DFT results

the reaction CH3CH2CH2* → CH3CH2CH* + H* on Ru(10-15)
functional: optB88-vdW//rev-vdW-DF2
remark: not checked against measurements
ΔE_r (each adsorbed species calculated separately): -0.20 eV

reaction MoH2Cp2* + H* → MoHCp2* + H2* on Mo(321)
functional: RPBE//rev-vdW-DF2
remark: this method puts whole depositions too far uphill
ΔE_r (each adsorbed species calculated separately): 0.27 eV